Simulation summary

Calculations on GaSiO3 (P-31m) with r2SCAN+rVV10 yield a volume per atom of 11.4 Å³ per atom.

Calculations on InBi4Te7 (P-3m1) with PBEsol yield a volume per atom of 32.8 Å³ per atom.

Calculations on PdZr2Ge (P21/m) with r2SCAN+rVV10 yield a volume per atom of 19.1 Å³ per atom.

With r2SCAN, we obtain for NiCoSi (Pnma) a volume per atom of 10.6 Å³ per atom.

Calculations on CeNb2N4 (Cmcm) with r2SCAN yield a volume per atom of 12.1 Å³ per atom.

With r2SCAN, we obtain for ZnIrNb (Pnma) a volume per atom of 15.5 Å³ per atom.

With r2SCAN+rVV10, we obtain for Al2SiTe (I-42d) a volume per atom of 26.2 Å³ per atom.

With r2SCAN, we obtain for Pd48GeP15 (Cm) a volume per atom of 14.7 Å³ per atom.

Calculations on YZn2FeTi2P6O24 (R3) with r2SCAN+U yield a volume per atom of 12.5 Å³ per atom.

With r2SCAN, we obtain for YHgCd2 (Cmcm) a volume per atom of 23.2 Å³ per atom.

With r2SCAN, we obtain for GeSiTe3 (P21/c) a volume per atom of 36.1 Å³ per atom.

Calculations on TaTi2C2 (C2/m) with r2SCAN yield a volume per atom of 12.2 Å³ per atom.

Calculations on CoNi3Ge4 (Pm) with r2SCAN yield a volume per atom of 13.2 Å³ per atom.

With r2SCAN, we obtain for CdTm3N (Pm-3m) a volume per atom of 21.0 Å³ per atom.

Calculations on V3TaC (Pnma) with PBEsol yield a volume per atom of 11.9 Å³ per atom.

With r2SCAN, we obtain for Ti2ZrTe (Cmcm) a volume per atom of 19.9 Å³ per atom.